Simulation summary

HSE06 on r2SCAN geometries predicts that a Ga atom (bonded to 4 O; 3.91 Å from the defect) at interstitial H (charge +1; as a hydroxyl; nearest metals Ga at 2.3 Å, Ga at 2.4 Å, Ga at 2.6 Å, Zn at 2.6 Å and Ga at 3.1 Å) in gallium zinc oxide (amorphous, 5 Ga per 1 Zn) (remark: such values missed their lab check; a learned potential made the glass) has a quadrupole coupling C_Q of ⁷¹Ga of -18.9 MHz. HSE06 on r2SCAN geometries predicts that a Ga atom (bonded to 4 O; 3.63 Å from the defect) at an O vacancy holding one H (charge -1; as H on metal; the missing O was bonded to 2 In and 1 Ga; nearest metals In at 1.9 Å, In at 1.9 Å, Ga at 1.9 Å, In at 3.3 Å and Ga at 3.5 Å) in indium gallium oxide (amorphous, 1 In per 2 Ga) (remark: such values missed their lab check; a learned potential made the glass; metals trap two of the electrons, and in HSE06 such forms are almost never as stable as charge +1; the sign means little, as η is near 1) has a quadrupole coupling C_Q of ⁷¹Ga of -8.4 MHz. r2SCAN with semicore states gives a Ga atom (bonded to 4 O at 1.86 to 1.94 Å) in amorphous In-Ga-Zn oxide (In:Ga:Zn = 1:3:2) (defect-free, quenched sample 6) (remark: such values missed their lab check; a learned potential made the glass) a quadrupole coupling C_Q of ⁷¹Ga of 27.8 MHz. LAK on r2SCAN geometries predicts that a Ga atom (bonded to 4 O; 3.57 Å from the defect) at interstitial H (charge -1; as H on metal; nearest metals Ga at 1.6 Å, Ga at 3.3 Å, Ga at 3.4 Å, Ga at 3.5 Å and Ga at 3.5 Å) in gallium zinc oxide (amorphous, 2 Ga per 1 Zn) (remark: such values missed their lab check; a learned potential made the glass; usually not the lowest form at this charge; the sign means little, as η is near 1) has a quadrupole coupling C_Q of ⁷¹Ga of 14.6 MHz.